{"formula": "Al2 B6 Cu1", "sg": "R-3m", "xc": "DFT-r2SCAN", "density of states within about 0.2 eV of the Fermi level [states/eV per atom]": 0.145}
{"formula": "C1 N1 Nb1 W1", "sg": "P3m1", "case": "(0001) plane strained biaxially by +2.25%, remaining dimensions unchanged", "xc": "DFT-PBE", "density of states within about 0.2 eV of the Fermi level [states/eV per atom]": 0.157, "mean Fermi velocity [10⁵ m/s]": 3.063, "energy relative to the unstrained cell [meV/atom]": 26.60, "mean in-plane stress, positive in tension [GPa]": 16.81}
{"formula": "Ge1 Si1 Sn1", "sg": "P3m1", "xc": "optB88-vdW", "density of states within about 0.2 eV of the Fermi level [states/eV per atom]": 0.051}
{"formula": "Ge1 N1 V3", "sg": "Cmcm", "case": "at 10 GPa", "xc": "DFT-PBEsol", "density of states within about 0.2 eV of the Fermi level [states/eV per atom]": 0.704}
{"formula": "Ag2 Al1 Cu2", "sg": "R3m", "case": "uniaxially strained by +3.6% along [0001]", "xc": "DFT (LDA)", "remark": "doubtful: the k-mesh, or the interpolation on it, may be too coarse", "density of states within about 0.2 eV of the Fermi level [states/eV per atom]": 0.298}
{"formula": "Fe2 S1 Te1", "case": "ultrathin sheet, +2.4% in-plane uniaxial strain perpendicular to the shortest lattice vector", "xc": "MS2", "density of states within about 0.2 eV of the Fermi level [states/eV per atom]": 0.690}
{"formula": "SrMn2BiO6", "sg": "I4mm", "case": "no spin", "xc": "DFT-r2SCAN", "density of states within about 0.2 eV of the Fermi level [states/eV per atom]": 1.123}
{"formula": "Ta6PbSn", "sg": "Pm-3", "xc": "WC", "density of states within about 0.2 eV of the Fermi level [states/eV per atom]": 1.139}
{"formula": "rubidium", "sg": "I41/amd", "xc": "r²SCAN+D4", "density of states within about 0.2 eV of the Fermi level [states/eV per atom]": 0.874, "mean Fermi velocity [10⁵ m/s]": 6.526}
{"formula": "zirconium nitride", "sg": "P63/mmc", "case": "+0.8% (0001) biaxial strain", "xc": "DFT-PBEsol", "density of states within about 0.2 eV of the Fermi level [states/eV per atom]": 0.259, "energy relative to the unstrained cell [meV/atom]": 2.604, "mean in-plane stress, positive in tension [GPa]": 4.691}
{"formula": "In3 Lu1", "sg": "Pm-3m", "xc": "DFT-PBE", "density of states within about 0.2 eV of the Fermi level [states/eV per atom]": 0.430}
{"formula": "CoNi3Si4", "sg": "Pm", "case": "on the lattice of CoNi3Ge4", "xc": "DFT-r2SCAN", "density of states within about 0.2 eV of the Fermi level [states/eV per atom]": 0.299}
{"formula": "Fe1 Mn1 Ni6", "sg": "P4/mmm", "case": "+1.5% (100) biaxial strain", "xc": "DFT (LDA)", "density of states within about 0.2 eV of the Fermi level [states/eV per atom]": 0.864, "spin polarisation near the Fermi level [%]": -31.70, "largest spin moment on one atom [μB]": 3.188}
{"formula": "Al4 Mo1", "sg": "Immm", "case": "fixed MoGa4 cell", "xc": "RPBE", "remark": "doubtful", "density of states within about 0.2 eV of the Fermi level [states/eV per atom]": 0.123}
{"formula": "Pt3 S1 Se5", "sg": "P3m1", "case": "+1.5% (0001) biaxial strain", "xc": "PBE+D3(BJ)", "density of states within about 0.2 eV of the Fermi level [states/eV per atom]": 0.225, "energy relative to the unstrained cell [meV/atom]": 4.987, "mean in-plane stress, positive in tension [GPa]": 2.854}
{"formula": "B4 Fe4 Si1 Zn1", "sg": "Cmmm", "case": "ferromagnetic (001) sheets with alternating magnetization", "xc": "PW91", "density of states within about 0.2 eV of the Fermi level [states/eV per atom]": 0.492, "largest spin moment on one atom [μB]": 0.936}
{"formula": "Al1 Cu1", "sg": "R-3m", "xc": "DFT-PBEsol", "density of states within about 0.2 eV of the Fermi level [states/eV per atom]": 0.348, "mean Fermi velocity [10⁵ m/s]": 8.782, "shear modulus (Hill average) [GPa]": 45.56, "Young's modulus (Hill average) [GPa]": 121.4, "elastic constant C11 [GPa]": 162.0, "elastic constant C12 [GPa]": 106.0, "expt.": "Al1 Cu1 (body-centred orthorhombic): Young's modulus = 138 GPa"}
{"formula": "Cu1 S2 Ta1", "sg": "P63mc", "case": "-1.5% (0001) biaxial strain", "xc": "DFT-PBE", "density of states within about 0.2 eV of the Fermi level [states/eV per atom]": 0.037, "energy relative to the unstrained cell [meV/atom]": 4.825, "mean in-plane stress, positive in tension [GPa]": -3.039}
{"formula": "CuPt-ordered Ga2AsSb", "sg": "R3m", "case": "-2.25% (0001) biaxial strain", "xc": "DFT-PBEsol", "remark": "doubtful: the average over energy may be far from the value at the Fermi level itself, and can even change the other way", "density of states within about 0.2 eV of the Fermi level [states/eV per atom]": 0.028}
{"formula": "InGaAsSb", "sg": "R3m", "case": "+3.6% biaxial strain in the (0001) plane", "xc": "DFT-r2SCAN", "density of states within about 0.2 eV of the Fermi level [states/eV per atom]": 0.089}
{"formula": "purple plague (AuAl2)", "sg": "Fm-3m", "case": "at 20 GPa", "xc": "DFT-PBE", "density of states within about 0.2 eV of the Fermi level [states/eV per atom]": 0.284, "mean Fermi velocity [10⁵ m/s]": 10.99, "Drude plasma energy (mean over directions) [eV]": 7.881, "resistivity times mean free path, ρλ (mean over directions) [10⁻¹⁶ Ω m²]": 9.511}
{"formula": "N3 Ti2 Zr1", "sg": "P-3m1", "case": "fixed ZrV2N3 cell", "xc": "DFT-PBE", "density of states within about 0.2 eV of the Fermi level [states/eV per atom]": 0.351}
{"formula": "Ba1 Fe2 S4", "sg": "I4/m", "case": "-1.5% strain along [001], no Poisson relaxation", "xc": "AM05", "remark": "doubtful: the average over energy may be far from the value at the Fermi level itself, and can even change the other way", "density of states within about 0.2 eV of the Fermi level [states/eV per atom]": 0.669}
{"formula": "LaPd3", "sg": "Pm-3m", "case": "on the lattice of ScPd3", "xc": "DFT-PBEsol", "density of states within about 0.2 eV of the Fermi level [states/eV per atom]": 0.208, "mean Fermi velocity [10⁵ m/s]": 8.195}